Calculated properties

According to PBEsol, BaHSeI (P63mc, hexagonal) has a directional harmonic mean hole mass ⟨1/m_h*⟩⁻¹ of 1.751 m_e, a VRH shear modulus G of 4.44 GPa, an aggregate Young's modulus Y (VRH) of 12.28 GPa, a C11 of 24.30 GPa and a C12 of 20.68 GPa.